DFT results

## α-cristobalite SiO2(101) with 4.9 single silanols per nm², band of the antisymmetric C-H stretch of CH3 bonded to N (the lower in wavenumber of 2 such; 4 modes per cell) at the reacting site after the step O-SiMe3* + SiH(NMe2)3 → O-SiH(NMe2)2* + SiMe3(NMe2) (earlier: SiMe3(NMe2) binds at O-H and loses NMe2 as HNMe2), 1.6 nm² cell
r2SCAN+rVV10 results
remark: not checked against measurements; the product may have lower forms
absolute IR intensity A per cell (E-field perpendicular to the surface): 55 km/mol